When a W atom occupying a Ti lattice site (next to 4 C and 2 N) in Ti2CN (No. 123) (site fraction 1/16) is calculated with DFT (PBE), the N(E) within ~0.4 eV of EF is 0.338 states/eV per atom. When HfTiN2 (No. 123) (biaxially strained by +2% in the (001) plane) is calculated with DFT-LDA, the N(E) within ~0.4 eV of EF is 0.403 states/eV per atom. When V substituting for Ti (next to 3 C and 3 N) in Ti2HfCN2 (P3m1) (25% V) is calculated with LDA (VWN), the N(E) within ~0.4 eV of EF is 0.399 states/eV per atom. We ran DFT (PBEsol) on a Sb atom occupying a vanadium lattice site (next to 6 N) in RuVCN (No. 156) (site fraction 1/8) (remark: doubtful: the average over energy may be far from the value at the Fermi level itself, and can even change the other way) and found that its N(E) within ~0.4 eV of EF is 0.614 states/eV per atom. We ran r2SCAN meta-GGA on a Ta atom occupying a W lattice site in WMo2 (No. 164) (site fraction 1/9) and found that its N(E) within ~0.4 eV of EF is 0.505 states/eV per atom. We ran r2SCAN meta-GGA on a W atom occupying a Ti lattice site in TiTaC2 (No. 59) (site fraction 1/8) and found that its N(E) within ~0.4 eV of EF is 0.281 states/eV per atom. When a C atom occupying a B lattice site in ScRh3B (No. 221) (doped with 25% carbon) is calculated with LAK, the N(E) within ~0.4 eV of EF is 0.451 states/eV per atom. When a neutral S-on-Se antisite (site 1 of 2) in Nb2S3Se (No. 156) (supercell of 36 atoms) is calculated with GFN1-xTB (tight binding), the N(E) within ~0.4 eV of EF is 0.972 states/eV per atom. When a neutral Co-on-Ru antisite in Ru2CoNiAl4 (R-3m) (32-atom cell) is calculated with DFT (PBEsol) (remark: doubtful: the average over energy may be far from the value at the Fermi level itself, and can even change the other way), the N(E) within ~0.4 eV of EF is 0.308 states/eV per atom. We ran DFT (PBE) on SnSi4GeC4 (No. 8) and found that its N(E) within ~0.4 eV of EF is 0.087 states/eV per atom and its SnSi4Ge5–SnSi4C5 mixing energy (Imm2 endmembers as reference) is 192.0 meV/atom. When TaWS3Te (No. 156) is calculated with optB88-vdW (remark: doubtful), the N(E) within ~0.4 eV of EF is 0.389 states/eV per atom. When a P atom occupying a Se lattice site in NbWSe2Te2 (No. 187) (site fraction 1/8) is calculated with DFT-LDA (remark: doubtful), the N(E) within ~0.4 eV of EF is 0.570 states/eV per atom. When a neutral Si interstitial in Zr3Ti2Si3 (No. 193) (supercell of 32 atoms) is calculated with LAK, the N(E) within ~0.4 eV of EF is 0.509 states/eV per atom. When a Zn atom occupying a Cu lattice site (site 2 of 2) in famatinite-type Cu3AsSe4 (doped with 16.7% zinc) is calculated with SCAN, the N(E) within ~0.4 eV of EF is 0.350 states/eV per atom. When Ta6AlSiC4 (No. 187) is calculated with r2SCAN+rVV10, the N(E) within ~0.4 eV of EF is 0.304 states/eV per atom. When a P atom occupying a Se lattice site in TaWS2Se2 (No. 187) (site fraction 1/8) is calculated with optB88-vdW (remark: doubtful: the cells may differ in a second way, such as a distortion that only some of them made, so their differences needn't come from the stated change), the N(E) within ~0.4 eV of EF is 0.443 states/eV per atom. When Pt3SSe5 (No. 156) is calculated with rev-vdW-DF2, the N(E) within ~0.4 eV of EF is 0.248 states/eV per atom. We ran DFT (PBE) on a neutral Mo-on-P antisite in NiMoP2 (No. 194) (supercell of 32 atoms) and found that its N(E) within ~0.4 eV of EF is 0.391 states/eV per atom. When an O atom occupying a C lattice site in Ta2W3CN4 (No. 187) (site fraction 1/4) is calculated with rSCAN, the N(E) within ~0.4 eV of EF is 0.361 states/eV per atom. When WTiSe4 (P-6m2) is calculated with GFN1-xTB (tight binding) (remark: doubtful: it relaxed to a cell whose proportions differ from the given one's by over 8%), the N(E) within ~0.4 eV of EF is 0.528 states/eV per atom. We ran r2SCAN meta-GGA on a neutral Rh vacancy in LiRhAl2 (I4/mmm) (under +2% of biaxial strain in the (001) plane, 32-atom cell) and found that its N(E) within ~0.4 eV of EF is 0.340 states/eV per atom. When a Nb atom occupying a Ta lattice site in VTaC2 (No. 166) (site fraction 1/7) is calculated with DFT-LDA, the N(E) within ~0.4 eV of EF is 0.413 states/eV per atom. We ran BLYP on a Hf atom occupying a Ti lattice site in TiSi (No. 65) (site fraction 1/16) and found that its N(E) within ~0.4 eV of EF is 0.581 states/eV per atom. When a neutral La-on-Au antisite in LaAu2Si2 (I4/mmm) (25-atom cell) is calculated with DFT (PBE), the N(E) within ~0.4 eV of EF is 0.338 states/eV per atom. We ran TPSS on a Hf atom occupying a Zr lattice site in Zr2TiN3 (No. 164) (doped with 25% hafnium) and found that its N(E) within ~0.4 eV of EF is 0.352 states/eV per atom. We ran DFT (PBE) on a neutral N vacancy (site 2 of 3) in AlB4N3P2 (Cm) (30-atom cell) and found that its N(E) within ~0.4 eV of EF is 0.132 states/eV per atom. We ran r2SCAN meta-GGA on an In atom occupying a Bi lattice site in MgBi (No. 187) (1-in-18 doping, with +1% equibiaxial strain parallel to (0001)) and found that its N(E) within ~0.4 eV of EF is 0.485 states/eV per atom. When MgAl2 (No. 164) is calculated with DFT-LDA, the N(E) within ~0.4 eV of EF is 0.423 states/eV per atom. When a sheet of Zr2V2S3Se5 is calculated with r2SCAN meta-GGA, the N(E) within ~0.4 eV of EF is 0.338 states/eV per atom, the degree of spin polarisation around EF is 69.78 % and the largest local magnetic moment (spin contribution) is 1.279 μB. We ran DFT (PBEsol) on a neutral Rh vacancy (site 2 of 2) in Rh (P63/mmc) (36-atom cell) and found that its N(E) within ~0.4 eV of EF is 1.471 states/eV per atom. When a neutral N vacancy (next to 3 Nb and 3 Ta) in HfTa2Nb3N6 (No. 6) (supercell of 24 atoms) is calculated with DFT (PBEsol), the N(E) within ~0.4 eV of EF is 0.324 states/eV per atom. We ran DFT (PBEsol) on Ti7Nb3Si6 (No. 189) and found that its N(E) within ~0.4 eV of EF is 0.842 states/eV per atom.